Calculated properties

At the HSE06 level, N on O's site in ZrSiO4 (I41/amd) (charge +3, spin 1, about C1 symmetry, nucleus: N with 1 O at 1.29 Å and 2 Zr at 2.54 to 2.89 Å, part of the defect and with the most spin) (remark: this charge is never the stable one; a lower, rearranged state exists) shows an isotropic ¹⁴N hyperfine coupling a of 29.7 MHz, an axial ¹⁴N hyperfine coupling b (A∥ = a + 2b) of -21.8 MHz, a quadrupole coupling eQVzz/h of ¹⁴N of 2.41 MHz, a field-gradient asymmetry η of 0.48, a net spin on the atom (in its Voronoi cell) of 1.504 electrons and a net s spin on the atom (in its PAW sphere) of 0.040 electrons.

At the HSE06 level, the chlorine–strontium complex (Cl_O–Sr_Zr) in baddeleyite (ZrO2) (charge -2, spin 1/2, on the O site with 3 Zr at a mean 2.09 Å, about C1 symmetry, nucleus: Zr with 6 O at 2.03 to 2.30 Å and 1 Cl at 2.49 Å, with the most spin) (remark: hardly checked against measurements for such a metal; much of the isotropic part may be the PAW potential's error; the isotropic part is numerically unsure by about 3 MHz; the orbital term is left out, and may be large; the isotropic part lacks core polarization) shows a principal ⁹¹Zr hyperfine value (smallest in size) of 36.9 MHz, a principal ⁹¹Zr hyperfine value (middle in size) of 55.6 MHz and a principal ⁹¹Zr hyperfine value (largest in size) of 76.4 MHz.

At the r²SCAN-D4/SMD//B3LYP-D4 level, the aqueous GaCl2(H2O)-SbH2 + HF reaction (Ga–Sb cleavage, GaSb cluster model) (with 3 extra explicit water molecules and 1 M etchant, route where the new group first attaches to the metal) (remark: this method missed its lab check; includes the metal's uptake of water; the metal may hold too few waters) shows a Gibbs energy of the second intermediate relative to the separated reactants (with the bond whole and a new group other than water on the metal, 25 °C) of 30.0 kJ/mol.

According to HSE06, the sulfur–fluorine complex (S_O–F_i) in monoclinic HfO2 (charge 0, spin 1/2, on the O site with 3 Hf at a mean 2.08 Å, about C1 symmetry, nucleus: O with 3 Hf at 2.06 to 2.12 Å, 2.48 Å from the atom with the most spin) (remark: this charge is never the stable one) has a net p spin on the atom (in its PAW sphere) of 0.085 electrons.